Calculated properties

| Formula | Symmetry | System | lab value | Theory | Remark | Result |
|---|---|---|---|---|---|---|
| monoclinic Zn3Al | C2/m, no. 12 | - | - | r2SCAN meta-GGA | - | volume 14.9 Å³/atom |
| rhombohedral Lu2Y2GaN5 | R-3m, no. 166 | - | - | HSE06 hybrid DFT | - | elastic Debye temperature 443.9 K |
| trigonal SrCoO6I | P312, no. 149 | constrained to the SrRhO6I lattice | - | r2SCAN meta-GGA | without LO-TO splitting | highest zone-center phonon frequency 674 cm-1 |
| LiFeF4 | Cmmm | - | - | MACE-MPA-0 (machine-learned potential) | - | volume 12.1 Å³/atom |
| tetragonal Sc5TiW2Zn4 | I4mm, no. 107 | - | - | HSE12s | - | computed band gap 0.00 eV |
| Sc4ZrC4 | I4/m | - | - | LAK | - | density of states within about 0.2 eV of the Fermi level 0.678 states/eV per atom |
| monoclinic CrGaV2O8 | C2/m, no. 12 | - | - | DFT (PBEsol) | - | volume 11.4 Å³/atom |
| Ru2NiAl3 | P-3m1 | - | - | mBEEF | - | density of states within about 0.2 eV of the Fermi level 0.218 states/eV per atom |
| orthorhombic Ti2ZnGe3 | Amm2, no. 38 | under biaxial strain of -2% in the (100) plane | - | HSE06 hybrid DFT | - | volume 15.2 Å³/atom |
| triclinic Ba2LaRuO6 | P-1, no. 2 | at 16 GPa | - | HSE06 hybrid DFT | not the ground state; without LO-TO splitting | highest zone-center phonon frequency 848 cm-1 |
| orthorhombic B2NP | Pmn2_1, no. 31 | - | - | GLLB-SC | - | computed smallest direct gap 1.118 eV |
| tetragonal Nb3TiMo4 | P4/mmm, no. 123 | - | - | HISS | - | volume 16.2 Å³/atom |
| hexagonal WTaSi2 | P-6m2, no. 187 | constrained to the WMoSi2 lattice | - | DFT (PBEsol) | - | resistivity times mean free path, ρλ (in the basal plane) 9.797 10⁻¹⁶ Ω m²; resistivity times mean free path, ρλ (along c) 11.22 10⁻¹⁶ Ω m² |
| monoclinic RbKI2O6 | Pm, no. 6 | - | - | r2SCAN meta-GGA | without LO-TO splitting | highest zone-center phonon frequency 800 cm-1 |
| orthorhombic Hf2Nb2CN2 | Imm2, no. 44 | - | - | r2SCAN meta-GGA | - | density of states within about 0.2 eV of the Fermi level 0.353 states/eV per atom |
| triclinic Ga4AlAs4N | P1, no. 1 | - | - | HSE06 hybrid DFT | - | mean electron effective mass 0.09 m_e |
| monoclinic LaThN2I | P2_1/m, no. 11 | at 2 GPa | - | HSE06 hybrid DFT | - | volume 25.0 Å³/atom |
| tetragonal ScRu2Si2 | I4/mmm, no. 139 | - | - | MACE-MPA-0 (machine-learned potential) | - | highest zone-centre vibration of the computed cell 431.0 cm⁻¹ |
| tetragonal LaOBr | P4/nmm, no. 129 | - | LaOBr (tetragonal, P4/nmm): refractive index 2 (Tb- or Tm-doped phosphor) | HSE06+BSE | - | refractive index at 589 nm with excitons 2.111 |
| tetragonal Ta7Ir | I4/mmm, no. 139 | - | - | HSE03 | - | computed band gap 0.00 eV |
| LaYGeMoO8 | I-4 | - | - | r²SCAN+D3(BJ) | - | hole mass (harmonic mean over directions) 2.468 m_e; highest zone-centre vibration of the computed cell 890.4 cm⁻¹ |
| monoclinic Sr2PbO4 | P2_1/m, no. 11 | - | - | AM05 | - | mean electron effective mass 0.51 m_e |
| rhombohedral Ba2LaTaO6 | R-3, no. 148 | - | - | PET-OMAD-S (machine-learned potential) | - | volume 16.1 Å³/atom |
| tetragonal CaCuNiP2 | I-4m2, no. 119 | - | - | DFT (PBEsol) | - | density of states within about 0.2 eV of the Fermi level 0.257 states/eV per atom; shear modulus (Hill average) 74.70 GPa; Young's modulus (Hill average) 185.8 GPa; elastic constant C11 224.2 GPa; elastic constant C12 48.16 GPa; elastic constant C13 80.45 GPa |
| tetragonal EuMg6In2 | P4/mmm, no. 123 | - | - | HSE06 hybrid DFT | - | net magnetic moment 0.79 μB/atom |
| tetragonal SrCa2LaNi | P4/mmm, no. 123 | under biaxial strain of -0.75% in the (100) plane | - | vdW-DF-cx | - | volume 34.5 Å³/atom |
| rhombohedral CsTlO2 | R-3m, no. 166 | under biaxial strain of -1.5% in the (0001) plane | - | r2SCAN meta-GGA | - | static dielectric constant 15.5 |
| hexagonal YFI2 | P6_3/mmc, no. 194 | +3% (11-20) biaxial strain, out-of-plane dimension fixed | - | HSE06+D3 | - | computed smallest direct gap 3.688 eV; energy relative to the unstrained cell 6.386 meV/atom; mean in-plane stress, positive in tension 1.168 GPa |
| orthorhombic Sr2AgAuCo2Si4 | C222, no. 21 | - | - | HSEsol | - | computed band gap 0.00 eV |
| delta-Pd2Al3 | - | at 1.5 GPa | - | r2SCAN meta-GGA | - | volume 15.7 Å³/atom |
| In2Ga2Se3Te | R3m | - | - | r²SCAN+D3(BJ) | - | lowest optical phonon at the zone centre (negative if imaginary) 17.74 cm⁻¹ |
| Si4GeC3 | P-43m | +1.6% biaxial strain in the (001) plane, other dimensions held | - | optB88-vdW | doubtful: the result may have an error that comes from the set-up or the analysis; without LO-TO splitting | highest zone-center phonon frequency 645 cm-1 |